| formula | space group | method | volume [Å³ per atom] |
|---|---|---|---|
| Hg<sub>2</sub>GeTe<sub>4</sub> | Pc, No. 7 | r2SCAN+rVV10 | 32.6 |
| V<sub>3</sub>SbO<sub>10</sub> | P1, No. 1 | r2SCAN+rVV10 | 10.5 |
| La2BiTe3 | Pccm | r2SCAN+rVV10 | 32.3 |
| AuSbTe | C2/c, No. 15 | r2SCAN+rVV10 | 27.2 |